{"formula": "isolated neutral Be–Lu atom pair", "case": "lowest-energy electronic solution found, vs. two non-interacting atoms", "xc": "scalar-relativistic MP2", "remark": "not checked against measurements", "interaction energy ΔE_int at 2.4 Å [eV]": -0.074}
{"formula": "tetragonal (P42/nmc) HfO2 with Be on 6.25% of the cation sites and compensating vacancies on 3.12% of the O sites", "case": "stress-free, one quasi-random Hf30Be2O62 cell", "xc": "DFT-LDA", "remark": "the same calculation in r2SCAN+rVV10 missed its lab check; the tetragonal cell is distorted, and is tetragonal only on average", "relative energy with respect to the ferroelectric Pca2_1 phase [meV per formula unit]": -24.8}